F6 In2 Zr1 (C2/m, monoclinic) | HSE06 | a: 7.106 angstrom | b-axis length: 7.803 angstrom | unit-cell edge length c: 7.482 angstrom | ρ: 3.782 g/cm^3 | average nearest-neighbour interatomic distance: 2.137 angstrom | cell angle beta (conventional cell): 113.0 degrees
La1 Ni4 Ti7 (Cm, monoclinic), close dopant pair | r2SCAN | shortest La···La pair distance d<sub>min</sub>: 3.176 angstrom
Au4 In1 Sn2 (Pbam, orthorhombic), Hg atom occupying an In lattice site, 1/4 substitution | HSE06 | substitutional energy: 0.48 eV
As4 Ga5 In1 Sb2 (P3m1, trigonal), Zn atom occupying a Ga lattice site (site 5 of 5), 1/15 substitution | r2SCAN | a: 4.156 angstrom | unit-cell edge length c: 20.54 angstrom | avg. dopant–NN distance (4 neighbors): 2.537 angstrom | relative change in volume per atom: -0.529 %
N6 Ta3 Ti1 W2 (P3m1, trigonal), P atom occupying a N lattice site (site 4 of 6), with 16.7% phosphorus | r2SCAN | a: 2.961 angstrom | unit-cell edge length c: 17.59 angstrom | avg. dopant–NN distance (6 neighbors): 2.420 angstrom | relative change in volume per atom: 6.207 %
O1 Pb2 Zr6 (P4/mnc, tetragonal), neutral missing Zr atom (site 1 of 2), 36-atom cell, chemical potentials of the pure elements | PBEsol | formation energy E<sub>f</sub>: 1.53 eV
Hf3 N1 Zn3 (Fd-3m, cubic), Y atom occupying a Hf lattice site, 1/12 substitution | optB88-vdW (remark: doubtful: it includes the strain energy of another functional's geometry) | substitutional energy: 0.27 eV
N2 W1 Zr1 (P-6, hexagonal) | LDA (remark: doubtful: it includes the strain energy of another functional's geometry) | E<sub>f</sub>: -1.60 eV/atom